Computed values

bare anatase TiO2(101), ordered monolayer of the alcohol C4H10O (R-OH → RO* + H*, R = butyl, H* on a surface anion), 3.45 molecules per nm², 2 per cell / rev-vdW-DF2 (remark: this kind of calculation missed its lab check; protons moved, so the layer isn't quite the equation's product) / monolayer height, measured from the uncoated surface's highest atom to the molecules' highest atom with H omitted: 4.0 Å
SiO2(101) (α-cristobalite, 4.9 single Si-OH/nm²), ordered monolayer of the silanetriol C6H8O3Si (O-H* + R-Si(OH)3 → O-Si(OH)2R* + H2O, R = phenyl), 4.9 × 10¹⁴ molecules/cm², 2 per cell / rev-vdW-DF2 (remark: this kind of calculation missed its lab check; the silanes aren't cross-linked; includes a rearrangement of the surface) / monolayer height, measured from the uncoated surface's highest atom to the molecules' highest atom with H omitted: 5.7 Å
bare (100)-oriented copper surface, ordered monolayer of the phosphonic acid C18H39O3P (R-PO(OH)2 → RPO3* + H2, R = octadecyl), 3.94 × 10¹⁴ molecules/cm², 1 per cell / rev-vdW-DF2 (remark: this kind of calculation missed its lab check) / monolayer height, measured from the uncoated surface's highest atom to the molecules' highest atom with H omitted: 19.4 Å
clean TiN(100), ordered monolayer of the phosphonic acid C2H7O3P (R-PO(OH)2 → RPO3H* + ½ H2, R = ethyl), 3.2 × 10¹⁴ molecules/cm², 2 per cell / rev-vdW-DF2 (remark: this kind of calculation missed its lab check) / monolayer height, measured from the uncoated surface's highest atom to the molecules' highest atom with H omitted: 4.2 Å
bare Co(0001), ordered monolayer of the amine C8H19N (R-NH2 → RNH2*, R = octyl), 5.44 molecules per nm², 2 per cell / rev-vdW-DF2 (remark: this kind of calculation missed its lab check) / monolayer height, measured from the uncoated surface's highest atom to the molecules' highest atom with H omitted: 11.8 Å
bare wurtzite ZnO(10-10), ordered monolayer of the thiol C10H5F17S (R-SH → RS* + H*, R = 1H,1H,2H,2H-perfluorodecyl, H* on a surface anion), 1.99 × 10¹⁴ molecules/cm², 1 per cell / rev-vdW-DF2 (remark: this kind of calculation missed its lab check) / monolayer height, measured from the uncoated surface's highest atom to the molecules' highest atom with H omitted: 9.3 Å
bare (111)-oriented gold surface, ordered monolayer of the carboxylic acid C5H10O2 (R-COOH → RCOO* + ½ H2, R = butyl), 4.58 × 10¹⁴ molecules/cm², 1 per cell / rev-vdW-DF2 (remark: this kind of calculation missed its lab check; without the herringbone reconstruction) / monolayer height, measured from the uncoated surface's highest atom to the molecules' highest atom with H omitted: 7.1 Å
bare α-Al2O3(0001), ordered monolayer of the thiol C6H6S (R-SH → RS* + H*, R = phenyl, H* on a surface anion), 3.41 molecules per nm², 2 per cell / rev-vdW-DF2 (remark: this kind of calculation missed its lab check) / monolayer height, measured from the uncoated surface's highest atom to the molecules' highest atom with H omitted: 4.9 Å
bare (111)-oriented platinum surface, ordered monolayer of the thiol C4H10S (R-SH → RS* + ½ H2, R = butyl), 5 × 10¹⁴ molecules/cm², 1 per cell / rev-vdW-DF2 (remark: this kind of calculation missed its lab check) / monolayer height, measured from the uncoated surface's highest atom to the molecules' highest atom with H omitted: 6.4 Å
bare (110)-oriented molybdenum surface, ordered monolayer of the thiol C11H24S (R-SH → RS* + ½ H2, R = undecyl), 4.09 × 10¹⁴ molecules/cm², 2 per cell / rev-vdW-DF2 (remark: this kind of calculation missed its lab check) / monolayer height, measured from the uncoated surface's highest atom to the molecules' highest atom with H omitted: 12.7 Å
bare (110)-oriented tungsten surface, ordered monolayer of the carboxylic acid C12H24O3 (R-COOH → RCOO* + ½ H2, R = 11-hydroxyundecyl), 4.04 × 10¹⁴ molecules/cm², 2 per cell / rev-vdW-DF2 (remark: this kind of calculation missed its lab check) / monolayer height, measured from the uncoated surface's highest atom to the molecules' highest atom with H omitted: 13.0 Å
pristine (001) facet of monoclinic-phase WO3, ordered monolayer of the thiol C18H38S (R-SH → RS* + H*, R = octadecyl, H* on a surface anion), 3.69 × 10¹⁴ molecules/cm², 2 per cell / rev-vdW-DF2 (remark: this kind of calculation missed its lab check; protons moved, so the layer isn't quite the equation's product) / monolayer height, measured from the uncoated surface's highest atom to the molecules' highest atom with H omitted: 15.6 Å